formula & symmetry & system & functional & result \\
\hline
bare monoclinic-phase HfO$_2$ (-111) substrate & - & surface O atom (bonded to 2 Hf, and to Zr of the adsorbate; 0.1 Å above the adsorbate-free surface's top heavy atom) beside intact adsorbed Zr(NMe2)4, θ = 0.76 nm⁻² & r²SCAN on r²SCAN+rVV10 geometries & net Bader charge of the oxygen atom in the ground state -1.31 e; final-state partial charge on O from Bader analysis, including the charge of the core hole -0.80 e \\
m-ZrO$_2$ & - & complex formed by scandium replacing zirconium and niobium replacing zirconium, net charge 0 e & DFT (r2SCAN) & Bader partial charge q on one oxygen atom lying 0.6 Å from the defect center -1.19 e; Bader partial charge q on one oxygen atom lying 2.3 Å from the defect center -1.26 e; Bader partial charge q on one oxygen atom lying 2.4 Å from the defect center -1.35 e; Bader partial charge q on one oxygen atom lying 2.5 Å from the defect center -1.24 e; Bader partial charge q on one oxygen atom lying 2.8 Å from the defect center -1.29 e; Bader charge on a single O atom at 2.9 Å from the defect centre, the lower of 2 distinct values there -1.35 e \\
Hf1 O4 Zr1 & Pc, no. 7 & complex formed by yttrium replacing hafnium and lanthanum replacing hafnium, defect with net charge 0 in the polar orthorhombic polymorph, (001) planes occupied alternately by hafnium and zirconium & DFT (r2SCAN) & Bader partial charge q on one oxygen atom lying 1.5 Å from the defect center -0.75 e; Bader partial charge q on one oxygen atom lying 1.8 Å from the defect center -1.35 e; Bader partial charge q on one oxygen atom lying 2.2 Å from the defect center -1.35 e; Bader partial charge q on one oxygen atom lying 2.7 Å from the defect center -0.76 e; Bader partial charge q on one oxygen atom lying 2.8 Å from the defect center -1.32 e; average Bader charge of 2 O atoms 2.9 Å from the defect center -1.31 e \\